DFT results

Q: What does AK13 give for CaIrO3-type magnesium metasilicate (+2.4% [100] uniaxial strain)?
A: The effective mass of electrons is 0.44 m_0.

Q: What does HSE06+D3 give for elemental chlorine (Cmce, orthorhombic) (+2.25% [100] uniaxial strain)?
A: The effective mass of electrons is 3.52 m_0.

Q: What does LDA give for Li3AuS2 (R32, rhombohedral)?
A: The effective mass of electrons is 0.64 m_0.

Q: What does WC give for Pb2MgZnS4 (Pm, monoclinic) (constrained to the Pb2MgZnSe4 lattice) (remark: doubtful: a control may not isolate what it is meant to, or may not be quite as described)?
A: The effective mass of electrons is 0.54 m_0.

Q: What does PBEsol give for Na3VTe4 (P-43m, cubic)?
A: The effective mass of electrons is 2.49 m_0.

Q: What does GFN1-xTB (tight binding) give for ZrSi3C4 (Amm2)?
A: The effective mass of electrons is 1.75 m_0.

Q: What does r2SCAN+D3(BJ) give for C2H6Cl5SeTa (Cmc21, orthorhombic) (+3.38% shear deformation between [001] and [100]) (remark: doubtful)?
A: The effective mass of electrons is 4.21 m_0.

Task: estimate the PBEsol result for InAlO3 (R3c, rhombohedral) (-1.5% (0001) biaxial strain).
Answer: effective mass of electrons 0.30 m_0

Q: What does r2SCAN give for SbNO (I212121, orthorhombic)?
A: The effective mass of electrons is 0.45 m_0.

Q: What does EV93 give for Cd6S5Te (R3, rhombohedral) (-0.5% [1-100] uniaxial strain)?
A: The effective mass of electrons is 0.17 m_0.

Q: What does PBEsol give for SrCu2S2 (I4/mmm, tetragonal)?
A: The effective mass of electrons is 0.26 m_0.

Q: What does rev-vdW-DF2 give for Cu2NbVO6 (R3, rhombohedral) (-4.5% [0001] uniaxial strain, lateral dimensions fixed) (remark: doubtful)?
A: The effective mass of electrons is 1.97 m_0.

Q: What does r2SCAN give for Mg2SiS4 (P-3m1, trigonal) (-2% [11-20] uniaxial strain)?
A: The effective mass of electrons is 0.34 m_0.

Q: What does r2SCAN give for Ga4In3N7 (R3m, rhombohedral)?
A: The effective mass of electrons is 0.24 m_0.

Task: estimate the PBEsol result for Mg2BeCd3Te6 (P3m1, trigonal) (-1% (0001) biaxial strain).
Answer: effective mass of electrons 0.11 m_0

Q: What does PBEsol give for Rb2Ag2HfO4 (C222, orthorhombic)?
A: The effective mass of electrons is 0.41 m_0.

Task: estimate the AK13 result for NaYIn2I6 (R3) (remark: doubtful).
Answer: effective mass of electrons 2.90 m_0

Q: What does GLLB-SC give for CsRbK2Sr4Bi4 (I4mm, tetragonal) (+1.6% (001) biaxial strain)?
A: The effective mass of electrons is 0.21 m_0.

Task: estimate the mTASK result for Al4S2Se3Te (Pm, monoclinic).
Answer: effective mass of electrons 0.36 m_0

Task: estimate the r2SCAN result for AgSc4AlSe8 (P-42m) (+1.2% uniaxial strain along [100]) (remark: doubtful).
Answer: effective mass of electrons 2.56 m_0

Task: estimate the HSE06 result for beta-beryllium monoxide (+2% (100) biaxial strain).
Answer: effective mass of electrons 0.56 m_0

Task: estimate the LDA result for Be3Cd3SeTe5 (P3m1) (on the lattice of Be3Zn3SeTe5).
Answer: effective mass of electrons 0.18 m_0

Task: estimate the PBEsol result for CdBeTiSe4 (I-4, tetragonal).
Answer: effective mass of electrons 0.64 m_0

Q: What does PBEsol give for corundum-type diindium trioxide (-1.5% [1-100] uniaxial strain)?
A: The effective mass of electrons is 0.15 m_0.
Experiment gives unstrained In2O3 (cubic, Ia-3) an electron mass of 0.3 m_e.